Computed values

With HSE06, we obtain for Pb(Na) in CsNa2TaS4 (No. 121) (1 in 8) a calculated widest DOS gap near the Fermi level E_F of 2.088 eV, a calculated ε(lowest unoccupied) − ε(highest occupied) of 1.090 eV, a total magnetic moment per cell of 1 μB and a maximum site-projected spin moment of 0.312 μB.